Calculated properties

At the DFT (r2SCAN) level, the (100) surface of Cs2AgAuCl6 [I4/mmm] (7.2 Å film) shows a valence band maximum below the vacuum level of 6.51 eV.

At the DFT (PBEsol) level, the In2PSb(010) surface [Cm] (thickness t = 6.6 Å) shows a valence band maximum below the vacuum level of 4.91 eV.

According to DFT (r2SCAN), the Sc2Te3(010) surface [Immm] (thickness t = 17.3 Å) has a valence band maximum below the vacuum level of 5.16 eV.

At the hybrid DFT (HSE06) level, the (10-11) surface of ilmenite-type ZnSnO3 [R-3] (17.5 Å film) shows a valence band maximum below the vacuum level of 7.89 eV.

At the DFT (r2SCAN) level, the Si4CGe3(11-20) surface [P3m1] (thickness t = 3.7 Å) shows a valence band maximum below the vacuum level of 5.23 eV.

According to DFT (PBEsol), the MgCdO2(100) surface [Pmmn] (thickness t = 9.4 Å) has a valence band maximum below the vacuum level of 4.67 eV.

According to HISS+SOC, an ultrathin sheet of Hf2S3Te [Pm] (2-layer slab) (remark: doubtful: this k-mesh is coarse for a metal) has a valence band maximum below the vacuum level of 5.48 eV.

According to MS0, an ultrathin sheet of Re2SSe3 [P-1] (2-layer slab) has a valence band maximum below the vacuum level of 5.39 eV.

According to r2SCAN+rVV10, an ultrathin sheet of HfS2 [R-3m] (1L) has a valence band maximum below the vacuum level of 6.71 eV.

According to BLYP, the (110) surface of Ba2SrSeO6 [Fm-3m] (11.8 Å film) has a valence band maximum below the vacuum level of 3.87 eV.

At the optB88-vdW level, the (11-20) surface of 2H-BaNiO3 [P63/mmc] (5.6 Å film) shows a valence band maximum below the vacuum level of 4.27 eV.

At the rev-vdW-DF2 level, the BaAuSbSe3(010) surface [P2_1/m] (thickness t = 8.1 Å) shows a valence band maximum below the vacuum level of 5.10 eV.

According to DFT (PBEsol), the BaMgY2O5(100) surface [Immm] (thickness t = 7.5 Å) has a valence band maximum below the vacuum level of 4.05 eV.

At the HSEsol level, the Ga5N2PAs2(11-20) surface [R3m] (thickness t = 7.3 Å) shows a valence band maximum below the vacuum level of 5.59 eV.

According to DFT (PBEsol), the RbK2P(110) surface [Fm-3m] (thickness t = 14.0 Å) has a valence band maximum below the vacuum level of 2.48 eV.

At the DFT (LDA) level, the Zn3Se2Te(10-10) surface [P6_3mc] (thickness t = 10.6 Å) shows a valence band maximum below the vacuum level of 5.32 eV.

According to HISS, an ultrathin sheet of CaS2O6 [R3] (1L) has a valence band maximum below the vacuum level of 9.90 eV.

According to hybrid DFT (HSE06), the In2GaAlTe4(100) surface [I-42m] (thickness t = 4.1 Å) has a valence band maximum below the vacuum level of 5.54 eV.

At the DFT (PBEsol) level, a (110)-oriented film of SrSiAs2 (~10 Å thick, indexed on the ordered crystal's axes, outermost As replaced by P) shows a valence band maximum below the vacuum level of 4.19 eV.

According to DFT (r2SCAN), the GaAl2As3(100) surface [Pmn2_1] (thickness t = 4.0 Å) has a valence band maximum below the vacuum level of 5.79 eV.

According to TASK, the BaGaSnSb3(010) surface [P2_1/m] (thickness t = 9.0 Å) has a valence band maximum below the vacuum level of 3.81 eV.

At the DFT (r2SCAN) level, the (001) surface of Ta2TiO6 [P42/mnm] (4.4 Å film) shows a valence band maximum below the vacuum level of 4.69 eV.

According to hybrid DFT (HSE06), the Zr2TiO6(101) surface [P4_2/mnm] (thickness t = 8.5 Å) has a valence band maximum below the vacuum level of 8.79 eV.

According to DFT (r2SCAN), the CuCd2GaS4(010) surface [Cm] (thickness t = 9.7 Å) has a valence band maximum below the vacuum level of 5.08 eV.